First-principles data

When the reaction CH3OH* → CH3* + OH* on Mo(110) is calculated with RPBE//rev-vdW-DF2 (remark: not checked against measurements), the reaction energy (each species adsorbed separately) is -1.57 eV.